DFT results

At the LDA level, polar orthorhombic (Pca21) HfO2 with Ti on 3.12% of the cation sites (stress-free, one quasi-random Hf31TiO64 cell, uniform polarization reversal with oxygen crossing the cation planes, through Pbcm) (remark: the same calculation in r2SCAN+rVV10 missed its lab check; real films switch at far lower fields) shows an intrinsic coercive field from max. dE/dP along the path, forward switching of 17.8 MV/cm and a backward-switching intrinsic E$_c$, from the steepest gradient of the energy–polarization path of 17.8 MV/cm. According to LDA, polar orthorhombic (Pca21) Hf0.5Zr0.5O2 with Pb on 3.12% of the cation sites and compensating vacancies on 1.56% of the O sites (stress-free, one quasi-random Zr16Hf15PbO63 cell, uniform polarization reversal through the tetragonal structure) (remark: the same calculation in r2SCAN+rVV10 missed its lab check; real films switch at far lower fields) has an intrinsic coercive field from max. dE/dP along the path, forward switching of 11.7 MV/cm and a backward-switching intrinsic E$_c$, from the steepest gradient of the energy–polarization path of 6.5 MV/cm. According to r²SCAN, wurtzite GaN doped with Zn on 12.5% of cation sites and charge-compensated by vacancies on 4.17% of the N sites (stress-free, one quasi-random Ga42Zn6N46 cell, uniform polarization reversal through the layered hexagonal structure) (remark: the same calculation in r2SCAN+rVV10 missed its lab check; real films switch at far lower fields) has an intrinsic coercive field from max. dE/dP along the path, forward switching of 42.1 MV/cm and a backward-switching intrinsic E$_c$, from the steepest gradient of the energy–polarization path of 40.1 MV/cm. At the r²SCAN+rVV10 level, Pca2₁ ZrO$_2$ with 6.25% Y on cation sites, compensated by vacancies on 1.56% of O sites ((111) film at 0% biaxial strain, one quasi-random Zr30Y2O63 cell, uniform polarization reversal through the tetragonal structure) (remark: this method missed its lab check; real films switch at far lower fields) shows an intrinsic coercive field from max. dE/dP along the path, forward switching of 7.5 MV/cm and a backward-switching intrinsic E$_c$, from the steepest gradient of the energy–polarization path of 5.9 MV/cm. At the GGA-PBEsol level, polar orthorhombic (Pca21) Hf0.5Zr0.5O2 with Ce on 3.12% of the cation sites (stress-free, one quasi-random Zr16Hf15CeO64 cell, uniform polarization reversal with the polar and spacer layers swapping roles) (remark: the same calculation in r2SCAN+rVV10 missed its lab check; another path to the same state is lower; real films switch at far lower fields) shows an intrinsic coercive field from max. dE/dP along the path, forward switching of 16.0 MV/cm and a backward-switching intrinsic E$_c$, from the steepest gradient of the energy–polarization path of 16.1 MV/cm. According to r²SCAN+rVV10, HfO$_2$ (polar orthorhombic, No. 29) doped with Y on 3.12% of cation sites and F on 1.56% of anion sites (stress-free, one quasi-random Hf31YO63F cell, uniform polarization reversal through the tetragonal structure) (remark: this method missed its lab check; real films switch at far lower fields) has an intrinsic coercive field from max. dE/dP along the path, forward switching of 18.8 MV/cm and a backward-switching intrinsic E$_c$, from the steepest gradient of the energy–polarization path of 18.8 MV/cm. At the GGA-PBEsol level, Hf$_{0.5}$Zr$_{0.5}$O$_2$ in the polar orthorhombic Pca2_1 phase ((111) film at +2% biaxial strain, one quasi-random Hf16Zr16O64 cell, uniform polarization reversal with the polar and spacer layers swapping roles) (remark: the same calculation in r2SCAN+rVV10 missed its lab check; another path to the same state is lower; real films switch at far lower fields) shows an intrinsic coercive field from max. dE/dP along the path, forward switching of 15.6 MV/cm and a backward-switching intrinsic E$_c$, from the steepest gradient of the energy–polarization path of 14.5 MV/cm. According to r²SCAN+rVV10, Pca2₁ HfO$_2$ with 3.12% Sr on cation sites, compensated by vacancies on 1.56% of O sites ((001) film at -2% biaxial strain, one quasi-random Hf31SrO63 cell, uniform polarization reversal through the tetragonal structure) (remark: this method missed its lab check; the tetragonal structure is distorted; real films switch at far lower fields) has an intrinsic coercive field from max. dE/dP along the path, forward switching of 20.3 MV/cm and a backward-switching intrinsic E$_c$, from the steepest gradient of the energy–polarization path of 10.8 MV/cm. According to r²SCAN+rVV10, wurtzite GaN:Hf with 12.5% cation-site substitution and 4.17% of cation sites vacant for charge compensation (stress-free, one quasi-random Ga40Hf6N48 cell, uniform polarization reversal through the layered hexagonal structure) (remark: this method missed its lab check; real films switch at far lower fields) has an intrinsic coercive field from max. dE/dP along the path, forward switching of 27.0 MV/cm and a backward-switching intrinsic E$_c$, from the steepest gradient of the energy–polarization path of 27.4 MV/cm. According to r²SCAN+rVV10, Si-alloyed polar Pca2₁ ZrO$_2$ with Si on 6.25% of cation sites ((111) film at +1% biaxial strain, one quasi-random Zr30Si2O64 cell, uniform polarization reversal with oxygen crossing the cation planes, through Pbcm) (remark: this method missed its lab check; the polar phase is strongly distorted; real films switch at far lower fields) has an intrinsic coercive field from max. dE/dP along the path, forward switching of 19.1 MV/cm and a backward-switching intrinsic E$_c$, from the steepest gradient of the energy–polarization path of 21.8 MV/cm. At the r²SCAN+rVV10 level, wurtzite GaN doped with 33.3% Sc on the cation sites, with the dopants aligned in continuous columns along the c axis (stress-free, Ga32Sc16N48 cell, uniform polarization reversal through the layered hexagonal structure) (remark: this method missed its lab check; real films switch at far lower fields) shows an intrinsic coercive field from max. dE/dP along the path, forward switching of 23.3 MV/cm and a backward-switching intrinsic E$_c$, from the steepest gradient of the energy–polarization path of 23.3 MV/cm. According to r²SCAN+rVV10, HfO$_2$ in the polar orthorhombic Pca2_1 phase ((101) film at +2% biaxial strain, uniform polarization reversal with the polar and spacer layers swapping roles) (remark: this method missed its lab check; another path to the same state is lower; real films switch at far lower fields) has an intrinsic coercive field from max. dE/dP along the path, forward switching of 16.5 MV/cm and a backward-switching intrinsic E$_c$, from the steepest gradient of the energy–polarization path of 16.5 MV/cm. According to r²SCAN+rVV10, Pca2₁ Hf$_{0.5}$Zr$_{0.5}$O$_2$ with 6.25% Gd on cation sites, compensated by vacancies on 1.56% of O sites ((111) film at 0% biaxial strain, one quasi-random Hf15Zr15Gd2O63 cell, uniform polarization reversal with the polar and spacer layers swapping roles) (remark: this method missed its lab check; real films switch at far lower fields) has an intrinsic coercive field from max. dE/dP along the path, forward switching of 10.9 MV/cm and a backward-switching intrinsic E$_c$, from the steepest gradient of the energy–polarization path of 7.8 MV/cm. At the r²SCAN+rVV10 level, polar orthorhombic (Pca21) HfO2 with Ca on 3.12% of the cation sites, compensating vacancies on 1.56% of the O sites and uncompensated vacancies on 1.56% of the O sites (stress-free, one quasi-random Hf31CaO62 cell, uniform polarization reversal through the tetragonal structure) (remark: this method missed its lab check; real films switch at far lower fields) shows an intrinsic coercive field from max. dE/dP along the path, forward switching of 15.3 MV/cm and a backward-switching intrinsic E$_c$, from the steepest gradient of the energy–polarization path of 13.2 MV/cm. At the GGA-PBEsol level, Hf$_{0.5}$Zr$_{0.5}$O$_2$ (polar orthorhombic, No. 29) doped with In and Ta on 3.12% and 3.12% of the cation sites respectively (stress-free, one quasi-random Hf15Zr15InTaO64 cell, uniform polarization reversal with the polar and spacer layers swapping roles) (remark: the same calculation in r2SCAN+rVV10 missed its lab check; another path to the same state is lower; real films switch at far lower fields) shows an intrinsic coercive field from max. dE/dP along the path, forward switching of 14.7 MV/cm and a backward-switching intrinsic E$_c$, from the steepest gradient of the energy–polarization path of 15.0 MV/cm. At the r²SCAN level, Gd-substituted wurtzite AlN (4.17% cation-site substitution) (stress-free, one quasi-random Al46Gd2N48 cell, uniform polarization reversal through the layered hexagonal structure) (remark: the same calculation in r2SCAN+rVV10 missed its lab check; real films switch at far lower fields) shows an intrinsic coercive field from max. dE/dP along the path, forward switching of 31.8 MV/cm and a backward-switching intrinsic E$_c$, from the steepest gradient of the energy–polarization path of 31.8 MV/cm.